First-principles data

At the r2SCAN+SOC level, the (001) tetragonal RbIF surface (space group I4/mmm) (10.3 Å slab) shows an E$_{vac}$ − E$_{F}$ of 6.69 eV.

According to r2SCAN+rVV10, the (100) tetragonal CaGa$_{2}$Al$_{2}$ surface (space group P4/nmm) (6.4 Å slab) has an E$_{vac}$ − E$_{F}$ of 4.15 eV.

At the mBEEF level, the (100) surface of URh2Ge2 (space group P4/nmm) (4.1 Å film) (remark: not the ground state; doubtful) shows an E$_{vac}$ − E$_{F}$ of 3.92 eV.

According to MVS, the (101) tetragonal Ti$_{4}$RuPd surface (space group P4/mmm) (5.8 Å slab) has an E$_{vac}$ − E$_{F}$ of 3.32 eV.

At the GGA-PBEsol level, the (110) monoclinic molybdenum diarsenide surface (space group C2/m) (6.1 Å slab) shows an E$_{vac}$ − E$_{F}$ of 4.78 eV.

At the DFT-LDA level, the (110) surface of TiTaFeCo (space group F-43m) (8.4 Å film) (remark: doubtful) shows an E$_{vac}$ − E$_{F}$ of 4.54 eV.

According to GGA-PBEsol, the (100) orthorhombic VCoNi$_{2}$Si$_{5}$ surface (space group Imm2) (7.6 Å slab) has an E$_{vac}$ − E$_{F}$ of 4.77 eV.

At the HSE level, the (0001) rhombohedral ruthenium surface (space group R-3m) (4.3 Å slab) shows an E$_{vac}$ − E$_{F}$ of 5.16 eV. Experiment gives Ru (P63/mmc) a work function of 5.52 eV (single crystal, (0001) face, photoemission).